DFT results

[GGA-PBEsol] ZrHf2S6, two-dimensional crystal: electron affinity χ = 5.27 eV